At the HSE level, Na2Mn(CO3)2 (R-3, no. 148) shows a theoretical lowest direct bandgap of 5.13 eV.
According to r2SCAN+U, MgNiCoO4 (Imma, no. 74) has a minimum Co–O interatomic distance of 1.91 Å, a minimum Ni–O interatomic distance of 1.91 Å and a minimum Mg–O interatomic distance of 1.93 Å.
According to r²SCAN, beta-Rb2CO3 (Pnma, no. 62) has an energy above hull (E_hull) of 0.0 meV per atom, a cohesive energy of 4.82 eV atom⁻¹ and a theoretical density of 3.45 g/cc. Experiment gives Rb2CO3 (P21/c) a density of 3.545 g/cm³.
At the r²SCAN level, Ta3C (Pmmn) shows a DOS at the Fermi level (SOC included) of 0.36 per eV per atom and a SOC-corrected cohesive energy of 7.97 eV atom⁻¹.
According to r2SCAN+rVV10 shifted to the HSE06 gap, Rb5OBrCl2 (Immm, no. 71) has a theoretical energy difference ΔE (absorption onset minus band gap) of 0.90 eV, a direct absorption onset at α = 10 μm⁻¹ of 5.97 eV, a direct optical absorption coefficient α at λ = 589 nm of 0.17 per μm and a η_max of an ideal 0.5 μm thick solar cell (direct transitions only) of 6.4 %.
According to r2SCAN + SOC, Li2Mg3Si2 (R3m) has an energy separation of the spin-split valence bands of 0.00 meV and a CB spin splitting of 0.00 meV.
At the r²SCAN level, CaNiGe2 (Cmcm, no. 63) shows an average volume per atom of 18 Å³ per atom.
According to r2SCAN+rVV10, C16H12NiO12 (P-1, no. 2) has a Ni atomic magnetic moment μ(Ni) of 1.69 Bohr magnetons.
According to r2SCAN+rVV10, Ba2Zn (I4/mmm, no. 139) has a G of 9.5 GPa, a tensile modulus of 23.8 GPa, a ν of 0.25, a theoretical density of 4.44 g/cc, a bulk modulus of 15.4 GPa and a universal anisotropy factor A_U of 0.49.
At the r²SCAN level, La5AuZn2 (I4/mcm) shows a ΔE_f of -0.4 eV atom⁻¹.
According to r²SCAN, Ba3Pt2Zn9 (Immm, no. 71) has a Drude plasma frequency of 3.96 eV, a Fermi velocity v_F (rms) of 5.25 ×10⁵ m/s, a product of resistivity and mean free path of 18.0 ×10⁻¹⁶ Ω m², a plasma frequency along the direction where it is lowest of 2.83 eV, a maximum Drude plasma frequency of 4.70 eV and a product of bulk resistivity and mean free path (ρ_0λ) along the optimal axis of 14.5 ×10⁻¹⁶ Ω m².
At the r2SCAN+rVV10 level, RbPBr3 (P-1, no. 2) shows a Bader volume averaged over Rb sites of 28.2 Å3, a Bader volume averaged over P sites of 20.9 Å3 and a Bader volume averaged over Br sites of 39.3 Å3.
At the r²SCAN level, Ba3CdSi2O8 (P-3m1) shows an in-plane (ab) electron effective mass of 0.44 mₑ and an effective electron mass in the c direction of 0.56 mₑ.
At the r²SCAN level, CaAgZn3 (I4mm, no. 107) shows an electron occupation of the 4d subshell per silver atom of 9.9, an occupied Ag 4d band center relative to the Fermi level of -5.28 eV, an electron occupation of the 3d subshell per zinc atom of 10 and an occupied Zn 3d band center relative to the Fermi level of -7.51 eV.
At the r²SCAN level, NbRuPt2 (P4/mmm, no. 123) shows a real dielectric function ε_1(633 nm) of 6.1 and an imaginary part of the dielectric function at 633 nm of 46.
According to r²SCAN, Ag3CuS2 (I4_1/a, no. 88) has a size of the S NMR quadrupolar coupling C_Q of 5.76 MHz and a max. NQR freq. (S) of 3.27 MHz.